Calculated properties

HSE06 predicts that cubic LaFeO3 in Pm-3m has a lowest zone-center optical phonon frequency (negative if imaginary) of -85.68 1/cm. PBEsol gives tetragonal Co-Tl-Al compound Co3TlAl2 in P4/mmm (on the lattice of Co3GeAl2) a lowest zone-center optical phonon frequency (negative if imaginary) of 124.0 1/cm.